Simulation summary

ordered In0.5Ga0.25Al0.25Sb (P-4m2), silicon substituting for gallium, on 1 of 4 sublattice sites; HSE06 (remark: doubtful: it includes the strain energy of another functional's geometry); ΔE_sub: 1.60 eV
AgClCs2(001) (Cmcm), 19.5 Å thick film; AM05 (remark: doubtful: it includes the strain energy of another functional's geometry); surface energy per unit area: 0.23 J m-2
CdRb2SnTe4(100) (I-42m), 4.4 Å thick film; HISS; valence band maximum below the vacuum level: 5.98 eV
FrCuO2 (Cmcm), (100) surface, 8.2 Å film; PBEsol; electron affinity: 3.13 eV
AgAu9Cu2 (Cmmm); PBEsol; enthalpy of formation: -0.01 eV atom⁻¹
CaLaPdAu (F-43m), (110) surface, 5.1 Å film; r2SCAN; surface energy per unit area: 0.73 J m-2
6H-ZnS (P63mc), Sc substituting for Zn (site 2 of 3), 1 in 18; r2SCAN (remark: doubtful: the moment doesn't fit the electron count, so bands are partly filled on this k-mesh); net spin magnetization integrated over the cell: 0.875 μB; largest single-site spin moment (m_max): 0.554 μB
Co2IrNi(11-20) (P-6m2), 5.2 Å thick film; HSE06 (remark: doubtful: it includes the strain energy of another functional's geometry); surface energy per unit area: 2.02 J m-2